amorphous SiO2 with 4.1 OH per nm², bis(ethylcyclopentadienyl)ruthenium adsorbed on a full inhibitor layer of (dimethylamino)trimethylsilane (bound by SiMe3(NMe2) + H* → SiC3H9* + C2H7N; 2.8 per nm²), 1.45 nm² cell by transition-state theory on optB88-vdW//r2SCAN+rVV10 (remark: not checked against measurements; one patch of a glass that a learned potential made; the slab has a lower form; with estimated vibrations) => 150 °C rate constant for desorption as the intact molecule, as log10(k/s⁻¹) 9.2, 250 °C rate constant for desorption as the intact molecule, as log10(k/s⁻¹) 11.0, 350 °C rate constant for desorption as the intact molecule, as log10(k/s⁻¹) 12.1